DFT results

r2SCAN shifted to the HSE06 gap predicts that Zr3Ni4Bi2Sb2 (I-42m) has a theoretical onset–gap separation (E_onset − E_gap) of 0.75 eV, a lowest photon energy with direct absorption coefficient α_dir ≥ 10 μm⁻¹ of 1.64 eV, a 589 nm absorption coefficient due to k-conserving transitions of 62 per μm and a maximum theoretical PV efficiency for a 0.5-micrometer-thick absorber (direct absorption only) of 10.1 %.
r2SCAN shifted to the HSE06 gap predicts that Na2ReO3 (P63/mcm) has a theoretical onset–gap separation (E_onset − E_gap) of 0.41 eV, a lowest photon energy with direct absorption coefficient α_dir ≥ 10 μm⁻¹ of 3.40 eV, a 589 nm absorption coefficient due to k-conserving transitions of 0.00 per μm and a maximum theoretical PV efficiency for a 0.5-micrometer-thick absorber (direct absorption only) of 1.9 %.
r2SCAN shifted to the HSE06 gap gives NiNp₃O₁₂Tl₂ (C2/m) a theoretical onset–gap separation (E_onset − E_gap) of 0.10 eV, a lowest photon energy with direct absorption coefficient α_dir ≥ 10 μm⁻¹ of 3.81 eV, a 589 nm absorption coefficient due to k-conserving transitions of 0.00 per μm and a maximum theoretical PV efficiency for a 0.5-micrometer-thick absorber (direct absorption only) of 4.8 %.
r2SCAN+rVV10 shifted to the HSE06 gap predicts that K4VS4 (P42/nmc) has a theoretical onset–gap separation (E_onset − E_gap) of 0.06 eV, a lowest photon energy with direct absorption coefficient α_dir ≥ 10 μm⁻¹ of 2.86 eV, a 589 nm absorption coefficient due to k-conserving transitions of 1.6 per μm and a maximum theoretical PV efficiency for a 0.5-micrometer-thick absorber (direct absorption only) of 9.2 %.